compound, system, method, remark, result
amorphous SiO₂ with 4.1 OH per 100 Å² of surface, "reaction O-H* + GaMe3 → O-GaMe2* + CH4 (GaMe3 = trimethylgallium) at a full inhibitor layer of (dimethylamino)trimethylsilane (bound by SiMe3(NMe2) + H* → SiC3H9* + C2H7N; 2.8 per nm²), 1.45 nm² cell", r2SCAN+rVV10, one patch of a glass that a learned potential made; the slab has a lower form, "qB(reacting O, TS) from Bader charge analysis -1.51 e; qB(reacting H, TS) from Bader charge analysis 0.44 e; qB(reacting Ga, TS) from Bader charge analysis 1.42 e; qB(reacting C, TS) from Bader charge analysis -0.49 e"
amorphous HfO₂ with 6.7 OH per 100 Å² of surface, "reaction O-[C3H9Si]* + GaMe3 → O-GaMe2* + [C3H9Si]Me (GaMe3 = trimethylgallium) at a full inhibitor layer of (dimethylamino)trimethylsilane (bound by SiMe3(NMe2) + H* → SiC3H9* + C2H7N; 2.5 per nm²), 1.19 nm² cell", r2SCAN+rVV10, one patch of a glass that a learned potential made, "qB(reacting O, TS) from Bader charge analysis -1.45 e; qB(reacting Si, TS) from Bader charge analysis 2.92 e; qB(reacting Ga, TS) from Bader charge analysis 1.43 e; qB(reacting C, TS) from Bader charge analysis -0.64 e"